| crystal | space group | system | method | result |
|---|---|---|---|---|
| Ta3Hf2C5 | R-3m, #166 | under uniaxial strain of -0.5% in the [1-100] direction | revTPSS | electronic density of states near the Fermi level (within about 0.2 eV) 0.249 states/eV per atom |
| PtCoNi2Si2 | P3m1 | - | LDA | formation energy per atom -0.58 eV atom⁻¹ |